Compound; Space group; System; Method; Remark; Result
α-cristobalite SiO2(101) with 4.9 single silanols per nm²; -; adsorbed product of the step O-Hf(NEtMe)3* + iPrOH → O-Hf(NEtMe)2(OiPr)* + HNEtMe (earlier: Hf(NEtMe)4 binds at O-H and loses NEtMe as HNEtMe), coverage 0.61 per nm²; r2SCAN on r2SCAN+rVV10 geometries; the product may have lower forms; adsorption-induced vacuum level shift ΔE_vac (relative to the surface without adsorbate) -0.41 eV
otherwise H-saturated Si(111) surface; -; "band of the Si-Si stretch of SiH3 bonded to Si (mixed with the motion of the slab's own bonds; one mode per cell) at the reacting site after the step SiH4(g) → SiH3* + H* (at two neighbouring top atoms (bare Si and bare Si)), simulation cell of 1.2 nm²"; r2SCAN+rVV10; "not checked against measurements; this method's intensities are noisy on Si and Ge, and weak ones by twofold or more; the product may have lower forms"; surface-normal component of the infrared intensity per cell 0.1 km/mol
shorted MFM stack of CoAl(110)/o-ZrO₂(001) (Pca21)/CoAl(110); -; single-domain slab with 8 cation planes, CoAl in the CsCl structure strained to fit it, atomically abrupt interfaces, polarization measured from the cubic fluorite structure; LDA on r2SCAN+rVV10 geometries; "the same calculation in r2SCAN+rVV10 missed its lab check; the electrode is strained by up to 6.5%; sensitive to spin; includes any change in the interface's bonding"; switching-induced shift of the electron injection barrier (P away from minus toward the electrode) -0.71 eV
reaction Ni(EtCp)2(g) + 3 AlH3(N(CH3)3)(g) → NiAl3(s) + 2 cyclo[C(CHCH3)CHCHCHCH](g) + 3 N(CH3)3(g) + 11/2 H2(g); -; -; r2SCAN+rVV10//rev-vdW-DF2; this method missed its lab check, putting depositions too far uphill; "reaction energy from total electronic energies 0.54 eV; reaction free energy at 200 °C with each gas at 1 bar -3.83 eV; reaction free energy at 300 °C with each gas at 1 bar -4.63 eV; reaction free energy at 400 °C with each gas at 1 bar -5.45 eV"
isolated system of one neutral nitrogen atom and one neutral platinum atom; -; collision: head-on, energy: CM frame, electronic state: lowest found; scalar-relativistic r2SCAN; "not checked against measurements; lacks spin-orbit coupling, which matters here"; "distance of closest approach at 1 eV 1.345 Å; distance of closest approach at 3 eV 1.304 Å; distance of closest approach at 10 eV 1.206 Å; distance of closest approach at 30 eV 1.061 Å; distance of closest approach at 100 eV 0.860 Å"
In-Ga-Zn oxide (amorphous, 5:1:6 metal atomic ratio); -; "In atom (neighbours O at 2.08, 2.11, 2.12, 2.13 and 2.19 Å; nearest metal Ga at 3.07 Å; 4.79 Å from the defect) at an O vacancy (charge +1; the missing O was bonded to 2 In and 1 Ga; nearest metals Ga at 1.6 Å, In at 2.0 Å, Zn at 3.2 Å, Zn at 3.3 Å and In at 3.3 Å)"; LAK on r2SCAN geometries; "not checked against measurements; a learned potential made the glass; the isotropic part lacks core polarization; this form is never the stable one in HSE06"; "isotropic ¹¹⁵In HFCC 23.6 MHz; principal ¹¹⁵In hyperfine coupling constant of least magnitude 21.0 MHz; principal ¹¹⁵In hyperfine coupling constant of intermediate magnitude 21.5 MHz; ¹¹⁵In hyperfine coupling tensor principal component (largest in magnitude) 28.3 MHz"
wurtzite AlN containing 16.7 at.% neodymium relative to total cations; -; fully relaxed, one Al₄₀Nd₈N₄₈ SQS, uniform switching through the layered hexagonal (P6_3/mmc) structure; r2SCAN+rVV10; 4f levels left out; "V‡ per cation site 22.74 Å^3; c/a ratio at the saddle point 1.309; calculated energy gap (at the transition state) 2.36 eV"
a-InGaZnO₄ model prepared by cooling at 270 K/ps; -; "Ga atom (bonded to 5 O; to 4 O without the defect; 3.26 Å from the defect) at an O vacancy holding one H (charge +1; as H on metal; the missing O was bonded to 2 In, 1 Ga and 1 Zn; nearest metals In at 2.0 Å, Zn at 2.2 Å, In at 2.8 Å, Ga at 3.3 Å and Ga at 3.5 Å)"; r2SCAN; "not checked against measurements; a learned potential made the glass; includes a lasting rearrangement of the glass; without the cell's charged background, about 0.2 eV higher per unit of positive charge; with the core hole its sign may differ"; "initial-state Ga 1s binding energy relative to the average for gallium in the defect-free film 0.16 eV; defect-induced initial-state shift in the Ga 1s binding energy of the same atom -0.07 eV"
reaction cyclo[CCCHCHCH]* → CCHCHCHC* on Mo(110) precovered with 10.7 O per nm²; -; A = 1.12 nm²; harmonic transition-state theory on RPBE//rev-vdW-DF2; "the layer has a lower arrangement that the search missed; the barrier may be far too high, as the path may not begin at the reactant's lowest pose; the layer rearranges into a higher form than its reference, and a lower one may exist"; "log10 k_fwd (s⁻¹) at 200 °C 0.2; log10 k_fwd (s⁻¹) at 300 °C 2.5; log10 k_fwd (s⁻¹) at 400 °C 4.1"
(112̄1)[11̄00] symmetric tilt GB in hcp Hf; -; -; PBEsol + Landauer transport; the same calculation in r2SCAN missed its lab check; "AR 1.55 fΩ m²; average probability of electron reflection 45.1 %; Landauer G/A 0.2909 ×10¹⁵ S/m²"
Ir₆₅B₃₅ as a non-crystalline solid; -; rapidly cooled from the liquid state; LDA on PBEsol geometries; a learned potential made the glass; D(EF) 0.64 states/(eV atom)
free-standing (101̄0)-cut membrane of corundum-structured Al₂O₃ (R3̄c) comprising 12 cationic layers; -; hkl in the 4.8 × 4.8 × 13.0 Å cell setting, 6 HF/62 Å² adsorbed on each face; PBEsol on r2SCAN+rVV10 geometries; "not checked against measurements; sensitive to the arrangement of H"; size of the vacuum-level shift from one face to the other 0.00 eV
the gas-phase dissociative electron attachment e⁻ + MoCp(allyl) → Mo(allyl)⁻ + Cp; -; -; ωB97M-V//ωB97X-D3(BJ); "not checked against measurements; a ground state's spin is unsure"; 0 K thermochemical threshold energy 3.80 eV
the gas-phase dissociative ionization e⁻ + GeMe2Et → GeMe2 + C2H5⁺ + 2 e⁻; -; -; CCSD(T)//ωB97X-D3(BJ); "not checked against measurements; a structure keeps a stray imaginary mode"; 0 K thermochemical threshold energy 10.01 eV
BCl₃ on the (001) face of fluorinated monoclinic HfO₂ with 7.6 bridging F/nm²; -; molecular adsorption, coverage 0.95 nm⁻²; ωB97M-V//r2SCAN+rVV10; "not checked against measurements; partly dissociated, with a bond stretched by over 18%; one of several forms of this termination; the surface is metastable, as it has a lower form"; adsorption energy, defined as E(adsorbate/surface) − E(surface) − E(free adsorbate) -1.57 eV
bare Cu(111); -; Hf atom (bonded to 4 Br, and to 3 Cu of the surface) of intact adsorbed HfBr4, coverage 1.14 per nm²; r2SCAN ΔSCF on r2SCAN+rVV10 geometries; "its lab check passed, but had no case like this; its calibration, in a metal, may not carry over; less sure for a transition metal in a compound"; EB(Hf 4f7/2) (EF = 0, calibrated to one experimental line) 15.93 eV
unsupported 5-cation-layer ZrO₂ (101) slab cleaved from the tetragonal P42/nmc phase; -; hkl in the 3.6 × 3.6 × 5.2 Å cell setting, 1 HCl/45 Å² adsorbed on each face; r2SCAN+rVV10; not checked against measurements; "⟨q_Bader⟩ of cations in cation layer 1 (surface layer = 1, average of both faces) 2.66 e; ⟨q_Bader⟩ of cations in cation layer 2 (surface layer = 1, average of both faces) 2.69 e; ⟨q_Bader⟩ of cations in cation layer 3 (surface layer = 1, average of both faces) 2.69 e"
gas-phase reaction ZrCl4(SMe2) → ZrCl4 + Me2S; -; -; r2SCAN-D4//PBE0-D3(BJ); not checked against measurements; BDE at 298 K 72.0 kJ mol⁻¹
amorphous Si3N4 with 4.3 NH2 and 4.3 NH per nm²; -; "H2 adsorbed on a full inhibitor layer of 1,2,4-triazole (bound by triazole + NH2* → C2H2N3* + NH3; 3.4 per nm²), 1.16 nm² cell, gas at 10 Pa"; transition-state theory on r2SCAN+rVV10; "this method missed its lab check on layers' densities and losses; one patch of a glass that a learned potential made; the slab has a lower form"; log10 of the equilibrium fractional coverage by the intact molecule at 250 °C, ignoring reactions -8.2
wurtzite GaN; P6₃mc, No. 186; Mn replacing Ga, 0 charge state, spin-2, near-C_3v symmetry; DD-PBE0 on HSE06 geometries; -; "net unpaired spin on all gallium atoms combined 0.11 electrons; net unpaired spin on all manganese atoms combined 3.75 electrons; net unpaired spin on all nitrogen atoms combined 0.14 electrons"
Zn(C₂H₅)F* fragmentation step giving ZnF* + C₂H₅* on an W(110) slab; -; -; harmonic transition-state theory on RPBE//rev-vdW-DF2; "no saddle, as the path falls straight to the products; further bonds break past the saddle"; "300 °C reverse rate constant per site at unit coverages, log10(k/s⁻¹) 7.3; reactive sticking coefficient at 300 °C (log10) 0.0"
N at the coincidence interface of Rh(111) with N-terminated TiN(111); -; one solute atom per 1.00 nm², matched at 16:13 surface cells, rotated by 13.9°, TiN strained by -0.4% and -0.4%; r2SCAN; "not checked against measurements; an idealized interface, with no sites tried inside the TiN"; solute binding energy at the most stable site relative to an interstitial site in bulk Rh, negative if bound -0.44 eV
NH₃* on O-precovered Ru(0001), 7.9 O nm⁻²; -; A = 1.02 nm²; RPBE//rev-vdW-DF2; the same calculation in rev-vdW-DF2 missed its lab check on clean surfaces; "energy of adsorption (negative = exothermic) -0.83 eV; change in adsorbate binding energy from the clean surface (positive = weakened, negative = strengthened) -0.19 eV"
CaF₂; Fm3̄m, No. 225; cubic fluorite phase, [100] tensile loading, zero lateral and shear stresses; PBEsol; past the first instability in r2SCAN; "true stress σ at a tensile strain of 42.5% 39.0 GPa; true stress σ at a tensile strain of 45% 39.5 GPa; true stress σ at a tensile strain of 47.5% 39.8 GPa; true stress σ at a tensile strain of 50% 40.0 GPa; true stress σ at a tensile strain of 52.5% 39.9 GPa; true stress σ at a tensile strain of 55% 39.8 GPa"
elementary step *SiI + *H → *HI + *Si on the Si-terminated (011) surface of PtSi (b < a < c setting); -; -; r2SCAN+rVV10//rev-vdW-DF2; not checked against measurements; reaction energy for separately adsorbed reactants and products 1.84 eV
pristine C54-TiSi₂(001); -; "reaction Hf(OiPr)4 → C12H27HfO4* + H* (by C-H scission; Hf(OiPr)4 = tetraisopropoxohafnium), lateral cell area 1.57 nm², under 10 Pa of gas"; transition-state theory on rev-vdW-DF2//r2SCAN+rVV10; "this method missed its lab check on sticking probabilities; includes a rearrangement of the surface; the slab has a lower form; with estimated vibrations"; "Arrhenius activation energy of the reaction from the adsorbed state at 250 °C 0.90 eV; log10 of the first-order rate constant for reaction of the adsorbed species, in s⁻¹, at 250 °C 3.4"
cubic BN; -; P replacing B, q = +1, 1 unpaired spin, defect density 1e20 cm⁻³, without phonon-carrier scattering; PBEsol (partly with r2SCAN force constants) + T-matrix and Boltzmann transport; "the same calculation in r2SCAN missed its lab check on dopants that give free carriers; the defect's scattering is probably a little low; leaves out scattering by the defect's spin or reorientation"; "kL (T = 300 K, boundary scattering length 20 nm) 57.4 W/mK; kL (T = 300 K, boundary scattering length 100 nm) 142 W/mK; kL (T = 300 K, boundary scattering length 1000 nm) 279 W/mK"
SiMe2Cl2 adsorbed on Ir(111), with a quarter layer of O in fcc hollows (2×2); -; molecular adsorption, coverage 0.98 nm⁻²; r2SCAN+rVV10; at best metastable, as a reacted form is lower in r2SCAN+rVV10; "net atoms-in-molecules (Bader) charge on the adsorbate 0.13 e; Φ(with adsorbate) − Φ(without adsorbate) -0.65 eV"
Ca and Ge co-doped wurtzite GaN (8.33% and 8.33% of cation sites, respectively); -; zero stress, single Ga₄₀Ca₄Ge₄N₄₈ SQS, monodomain state; LDA; the same calculation in r2SCAN+rVV10 missed its lab check; "piezo coefficient d33 3.7 pm/V; piezo coefficient d31 -1.8 pm/V; piezo coefficient d15 -4.4 pm/V; effective thin-film piezoelectric constant d33,f, clamped in plane, along c 2.52 pm/V"
gas-phase reaction GeH3(NiPr2) → GeH2 + HNiPr2; -; -; ωB97M(2)//PBE0-D3(BJ); not checked against measurements; single-step enthalpy barrier at 298 K 214.5 kJ mol⁻¹
Ta₂C; P3̄m1, No. 164; Ag replacing Ta, Δμi ≤ 0 and vacancy E_f ≥ 0 as the only bounds on the rich limits, no limits from other compounds; RPBE on r2SCAN geometries; not checked against measurements; "Ag impurity formation energy in the Ta-rich limit, referenced to bulk Ag 3.88 eV; Ag impurity formation energy in the C-rich limit, referenced to bulk Ag 2.89 eV"
Cl/Si₀.₅Ge₀.₅(100)-(2×1) (one Cl per dimer atom) + 1.6 O(ads) per nm²; -; reaction O(g) → O(surface), cell area 1.23 nm²; HSE06//r2SCAN+rVV10; "r2SCAN+rVV10 missed its lab check on metals; a rebuilt layer, which a real surface needn't reach; one random arrangement of the alloy"; mean ΔE_rxn from zero up to this coverage -6.21 eV